Simulation summary

| formula | space group | case | method | calculated electronic band gap [eV] |
|---|---|---|---|---|
| LiSbO2 | P4mm | +1.6% uniaxial strain along [110], other dimensions held | GW (G0W0 from PBE) | 2.40 |